Task: estimate the perturbation theory (r2SCAN) result for ZrBr₂ (P6₃/mmc) (temperature: 600, bands: hse06, carriers: electrons, doping: 19).
Answer: electronic permittivity, as AMSET was given it 9.5

Q: What does perturbation theory (r2SCAN) give for RaPo (Fm-3m) (temperature: 600, bands: hse06, carriers: electrons, doping: 19)?
A: The electronic permittivity, as AMSET was given it is 5.9.

Task: estimate the perturbation theory (r2SCAN) result for InO (I4/mmm) (temperature: 900, bands: hse06, carriers: electrons, doping: 19).
Answer: electronic permittivity, as AMSET was given it 5.3

Task: estimate the perturbation theory (r2SCAN) result for Ag₂ZnGeS₄ (I-42m) (temperature: 900, bands: hse06, carriers: holes, doping: 19).
Answer: electronic permittivity, as AMSET was given it 6.6